Calculated properties

thermal ALD NiSi grown on (010) NiSi terminated by both Ni and Si (b < a < c) with Ni(Me-amd)2 and SiH₃N(CH₃)₂ dosed in that order (doses: 10 Pa for 2 s then 100 Pa for 10 s, with 5 s purges, Me-amd: N,N'-dimethylacetamidinate) was studied in a mean-field microkinetic model on rev-vdW-DF2 (worse than guessing on published processes) (remark: this model missed its lab check; growth from the precursor alone may be false; the precursor already loosens a ligand as it lands; the model has no sink for the precursor's carbon, so any that stays limits growth; saturation is unsure, as dense layers rebuild the surface; by-products leave only because the model's crowding weakens their binding; unlimited, CVD-like growth from an endless supply of gas, off the film's composition, with solid C favoured; the amount may depend on the film's assumed reach), where its net growth per cycle of nickel at a deposition temperature of 300 °C equals 370 atoms/nm², its net growth per cycle of silicon at a deposition temperature of 300 °C equals 740 atoms/nm², its net growth per cycle of nickel at a deposition temperature of 400 °C equals 8900 atoms/nm² and its net growth per cycle of silicon at a deposition temperature of 400 °C equals 18000 atoms/nm².